Simulation summary

Task: estimate the r²SCAN result for substitutional lead on the palladium site (PbPd) in L12 FePd₃ [Pm3̄m, #221] (1 in 24) (remark: doubtful).
Answer: net spin moment of the cell 35.19 μB

Q: What does mBJ give for substitutional phosphorus on the sulfur site (PS) in Cd₂OS [I4̄2d, #122] (25% P)?
A: The net spin moment of the cell is 1 μB and the largest spin moment on one atom is 0.341 μB.

Task: estimate the BEEF-vdW result for substitutional tantalum on the tungsten site (TaW) in a sheet of Ag₂Se₄W (1 in 4) (remark: doubtful).
Answer: net spin moment of the cell 0.500 μB and largest spin moment on one atom 0.052 μB

Task: estimate the N12-SX result for Te substituting for Cu in stannite Cu2CdSnS4 [I-42m] (1 in 8) (remark: doubtful).
Answer: net spin moment of the cell 0.001 μB and largest spin moment on one atom 0.002 μB

Q: What does vdW-DF-cx give for Ru substituting for V in NbVO5 [Pnma] (1 in 4)?
A: The net spin moment of the cell is 0.991 μB and the largest spin moment on one atom is 0.488 μB.

Q: What does r2SCAN+D3(BJ) give for a neutral sulfur vacancy defect (VS) (site 3 of 3) in Hf₂S₃Se [P3m1, #156] (24-atom cell) (remark: doubtful: the moment doesn't fit the electron count, so bands are partly filled on this k-mesh)?
A: The net spin moment of the cell is 1.337 μB and the largest spin moment on one atom is 0.192 μB.

Q: What does r²SCAN give for Ti substituting for Sc in LiSc2RuO6 [P21/c] (1 in 8) (remark: not the ground state)?
A: The net spin moment of the cell is 11 μB and the largest spin moment on one atom is 1.690 μB.

Q: What does GGA-PBEsol give for Br substituting for O (next to 1 Ti) in Ruddlesden-Popper Sr2TiO4 [I4/mmm] (1 in 20) (remark: doubtful)?
A: The net spin moment of the cell is 0.111 μB and the largest spin moment on one atom is 0.016 μB.

Q: What does DFT-LDA give for substitutional niobium on the cadmium site (NbCd) in cadmium diarsenide [I4₁22, #98] (1 in 8) (remark: doubtful: the moment doesn't fit the electron count, so bands are partly filled on this k-mesh)?
A: The net spin moment of the cell is 1.141 μB and the largest spin moment on one atom is 0.918 μB.

Q: What does r²SCAN give for a neutral gallium vacancy defect (VGa) (site 4 of 4) in AlGa₂N₃ [Pm, #6] (48-atom cell)?
A: The net spin moment of the cell is 3 μB and the largest spin moment on one atom is 0.571 μB.

Q: What does DSH give for a neutral germanium vacancy defect (VGe) (site 2 of 6) in Ge₁₁Si [P1, #1] (36-atom cell)?
A: The net spin moment of the cell is 0.000 μB and the largest spin moment on one atom is 0.049 μB.

Task: estimate the DFT-LDA result for N substituting for O (site 2 of 2) in BaSnO3 [I4/mcm] (1 in 18).
Answer: net spin moment of the cell 1.009 μB and largest spin moment on one atom 0.661 μB

Task: estimate the DD-PBE0 result for As substituting for Se (site 2 of 3) in Cd5ZnSe5Te [P3] (1 in 15).
Answer: net spin moment of the cell 1 μB and largest spin moment on one atom 0.208 μB

Task: estimate the vdW-DF-cx result for a neutral Zn vacancy (site 1 of 2) in MgZn3O4 [Cmcm] (32-atom cell).
Answer: net spin moment of the cell 1.975 μB and largest spin moment on one atom 0.268 μB

Q: What does GGA-PBEsol give for a neutral O vacancy (site 3 of 3) in Cs3MnO3 [P1] (28-atom cell)?
A: The net spin moment of the cell is 0.000 μB and the largest spin moment on one atom is 3.090 μB.

Q: What does r²SCAN give for substitutional nitrogen on the oxygen site (NO) (4-fold site) in BaO₈Se₂Sr [R3̄, #148] (12.5% N)?
A: The net spin moment of the cell is 1 μB and the largest spin moment on one atom is 0.625 μB.